At the r2SCAN+U level, scheelite SrWO4 in I41/a, No. 88 shows an enthalpy of formation of -2.83 eV atom⁻¹. When it is measured, the formation enthalpy is -398.3 kcal/mol (298 K).

At the HSE06 level, Y2Si3O3N4 melilite shows an enthalpy of formation of -2.21 eV atom⁻¹.

According to r2SCAN+rVV10, ordered Hf0.5Zr0.5N in R-3m, No. 166 has an enthalpy of formation of -2.01 eV atom⁻¹.

According to r2SCAN, LaMg11Zn in C2/m, No. 12 has an enthalpy of formation of -0.09 eV atom⁻¹.

At the r2SCAN+rVV10 level, RbLiSnO2 in C2/m, No. 12 shows an enthalpy of formation of -1.69 eV atom⁻¹.

At the r2SCAN level, Sr2FeTaO6 in P21/c shows an enthalpy of formation of -2.94 eV atom⁻¹.

According to r2SCAN, Bi31CoO32Se16 in P4mm has an enthalpy of formation of -1.03 eV atom⁻¹.

At the PBEsol level, Cu15Ge4 in I-43d, No. 220 shows an enthalpy of formation of -0.02 eV atom⁻¹.